Crystal  System  Theory  Remark  Result
gas-phase insertion MoH2Cp2 + SiCl2 → MoH(SiHCl2)Cp2  -  ωB97X-D3(BJ)  -  distance in the product between the formerly bonded Mo and H atoms 3.38 Å; Mayer bond order (MBO) of the cleaved Mo–H bond in the product 0.00; interatomic distance R(Mo-Si) of the newly created bond in the product 2.44 Å; Mayer's bond order for the new molybdenum-silicon bond in the reaction product 0.91; interatomic distance R(Si-H) of the newly created bond in the product 1.48 Å; Mayer's bond order for the new silicon-hydrogen bond in the reaction product 0.93
gas-phase reaction HfCpCl3 + SiF(OSiH3)3 → HfCpCl2F + SiCl(OSiH3)3  second reactant: a molecular model of a fluoride; surface modeled: silica  r2SCAN-D4//ωB97X-D3(BJ)  not checked against measurements  enthalpy of reaction at 298 K 32.4 kJ mol⁻¹